DFT results

Calculations on an O atom (bonded to 1 In and 2 Ga; 2.94 Å from the defect) at interstitial H (charge -1; as a hydroxyl; nearest metals Ga at 2.5 Å, Ga at 2.7 Å, In at 2.7 Å, In at 2.7 Å and Zn at 2.8 Å) in amorphous In-Ga-Zn oxide (In:Ga:Zn = 1:4:1) with DFT-r2SCAN (remark: not checked against measurements; a learned potential made the glass; metals trap two of the electrons, and in HSE06 such forms are almost never as stable as charge +1; includes a lasting rearrangement of the glass; without the cell's charged background, about 0.2 eV higher per unit of positive charge; with the core hole its sign may differ) yield an O 1s binding energy shift in the initial-state approximation, relative to the O mean in the pristine film of -0.51 eV and a defect-induced initial-state shift in the O 1s binding energy of the same atom of -0.37 eV.
With DFT-r2SCAN, we obtain for an O atom (bonded to 3 In and 1 Ga; to 3 In without the defect; 2.69 Å from the defect) at an O vacancy holding one H (charge -1; as H on metal; the missing O was bonded to 3 In and 1 Ga; nearest metals Ga at 1.9 Å, In at 2.4 Å, In at 2.6 Å, In at 2.7 Å and In at 3.1 Å) in a-In-Ga-O (cation ratio In:Ga = 1:1) (remark: such values missed their lab check; a learned potential made the glass; it may ionize in a larger cell; metals trap two of the electrons, and in HSE06 such forms are almost never as stable as charge +1; includes a lasting rearrangement of the glass) a ¹⁷O NMR quadrupolar coupling parameter C_Q of -1.63 MHz and an EFG asymmetry parameter η of 0.66.
With HSE06 on r2SCAN geometries, we obtain for an O atom (bonded to 2 Ga and 1 Zn; 3.94 Å from the defect) at interstitial H (charge -1; as a hydroxyl; nearest metals Ga at 2.4 Å, Ga at 2.6 Å, Ga at 2.7 Å, Zn at 3.0 Å and Ga at 3.2 Å) in a-Ga-Zn-O (cation ratio Ga:Zn = 5:1) (remark: such values missed their lab check; a learned potential made the glass; metals trap two of the electrons) a ¹⁷O NMR quadrupolar coupling parameter C_Q of 4.65 MHz.
Calculations on the reaction CCHCHCHCC* → CCHCHCHC* + C* on Si-terminated TiSi(210) (axes b < c < a) with harmonic transition-state theory on optB88-vdW//rev-vdW-DF2 (remark: the same calculation in rev-vdW-DF2 missed its lab check on barriers; the surface itself rearranges) yield a log10 of the backward rate constant in site⁻¹ s⁻¹ at 300 °C and unit coverages of 7.7.
Calculations on the aqueous oxidation of the Si-Si bond of Si(OH)3-SiH2BH3⁻ (a cluster model of boron-doped silicon) by peracetic acid (3 further explicit waters, etchant at 1 mol/L, multistep oxidation) with PBE0-D3(BJ)/SMD//B3LYP-D4 (remark: this method missed its lab check; in ωB97M-V/SMD it lies below a neighboring minimum, so is no barrier from that side) yield a free energy of the hydrogen-transfer transition state TS2 with respect to the isolated reactants at 25 °C of 75.4 kJ mol⁻¹.
With PBEsol on HSE06 geometries, we obtain for Ti on Si's site next to interstitial N in 4H-SiC [P63mc] (4H polytype, charge +2, spin 1/2, on the quasi-cubic site of Si, about Cs symmetry, nucleus: Ti with 5 C at 1.96 to 2.79 Å, 1 N at 2.15 Å and 2 Si at 2.64 Å, part of the defect, 2.15 Å from the atom with the most spin) (remark: transition-metal guests' couplings missed their lab check) a ⁴⁷Ti Fermi contact term a_iso of 1.94 MHz and an axial component of the ⁴⁷Ti hyperfine tensor, (A∥ − a_iso)/2 of 0.62 MHz.
Calculations on CH3NCH2_ads → CH3NCH_ads + H_ads on aluminum-terminated Ni2Al3(10-11) with harmonic transition-state theory on rev-vdW-DF2 (remark: this method missed its lab check on barriers) yield a log10 k_f(200 °C) in s⁻¹ of 7.7, a log10 k_f(300 °C) in s⁻¹ of 8.7, a log10 k_f(400 °C) in s⁻¹ of 9.5, a log10 of the backward rate constant in site⁻¹ s⁻¹ at 300 °C and unit coverages of 6.6 and a log10 of the fraction of gas-phase collisions with the surface that lead to reaction at 300 °C of 0.0.
With LAK on r2SCAN geometries, we obtain for 4H-SiC (P63mc) with Mn on 6.25% of the Si sites (3.0×10²¹ cm⁻³) (periodic array of neutral dopants, site beside 4 C (quasi-cubic), at the undoped r2SCAN lattice, site symmetry 3m, no spin-orbit coupling) (remark: not checked against measurements; another form is close in energy, and other methods may prefer it) a mean energy of the majority-spin Mn d level in the valence band relative to the VBM of -0.80 eV, a bottom of the majority-spin Mn d level in the valence band (above the valence band edge) of -1.35 eV, a top of the majority-spin Mn d level in the valence band above the valence band edge of -0.19 eV, a filling fraction of the majority-spin Mn d level lying in the VB of 100 % and a share on Mn of the majority-spin Mn d level in the valence band of 34 %.